At the HSE06 ΔSCF on r2SCAN+rVV10 geometries level, a Ru atom (bonded to 4 O) of intact adsorbed RuO4 on chlorinated rutile TiO2(110), with 2.6 terminal Cl and 2.6 bridging Cl per nm² (coverage 0.87 per nm²) (remark: not checked against measurements; less sure, as electrons probably drifted into a level that the hole pulls down; less sure for a transition metal in a compound) shows a core-level Ru 3d5/2 binding-energy shift (relative to Ru bonded to 4 O in gaseous RuO4) of -1.87 eV.
According to PBEsol ΔSCF on r2SCAN+rVV10 geometries, a Ru atom (in C5H5Ru; bonded to 5 C, and to O and 2 Pt of the surface) of the adsorbed product of the step RuCp2 → Ru(C5H5)* + C5H5* on Pt(111), with a quarter layer of O in fcc hollows (2×2) (coverage 0.94 per nm²) (remark: not checked against measurements; the program warned about the relaxation's electronic state; the product may have lower forms; less sure for a transition metal in a compound) has a core-level Ru 3d5/2 binding-energy shift (relative to Ru bonded to 10 C in gaseous RuCp2, after adding the adsorbate-free surface's work function) of 0.32 eV.
At the PBEsol ΔSCF on r2SCAN+rVV10 geometries level, a Ru atom (bonded to 4 O, and to As of the surface) of intact adsorbed RuO4 on pristine In0.5Ga0.5As(110) (coverage 0.69 per nm²) (remark: not checked against measurements; the alloy is an ordered stand-in; a bond of the surface opens; less sure, as electrons probably drifted into a level that the hole pulls down; less sure for a transition metal in a compound) shows a core-level Ru 3d5/2 binding-energy shift (relative to Ru bonded to 4 O in gaseous RuO4) of -6.88 eV.